Formula & Symmetry & Method & Shear modulus of elasticity [GPa] & Young modulus [GPa] \\
\hline
AuVO$_{3}$ & No. 57 & r²SCAN & 10 & 25 \\
CoIr$_{3}$Ga$_{4}$ & No. 229 & r²SCAN & 71 & 194 \\
CdZnSeS & No. 26 & r2SCAN+rVV10 & 21 & 58 \\
Mg$_{3}$SeS$_{2}$ & No. 63 & r2SCAN+rVV10 & 46 & 114 \\
CsGa$_{3}$Zr$_{3}$Te$_{3}$ & No. 71 & r2SCAN+rVV10 & 26 & 65 \\
Fe$_{2}$TiO$_{4}$ & No. 12 & r2SCAN+U & 40 & 113 \\
BaHf$_{2}$N$_{3}$ & No. 63 & r²SCAN & 51 & 135 \\
Li$_{8}$TaNb$_{7}$O$_{24}$ & No. 146 & r²SCAN & 70 & 176 \\